ThUN₂ (R3̄m, rhombohedral) by r2SCAN meta-GGA → largest atomic moment 1.48 μB, magnetisation 0.33 T, size of the spin polarisation at Fermi level 29 %, lead of parallel spins over the best other order 5 meV per magnetic atom